DFT results

* film of Pt2Ge3(100) (Pnma) on CrSi2(10-10) (P6222): r²SCAN+rVV10 shortest interatomic distance across the interface 2.32 Å
* Ni2Si/O-terminated diamond(111) interface: DFT-r2SCAN γ_int -3.75 J/m^2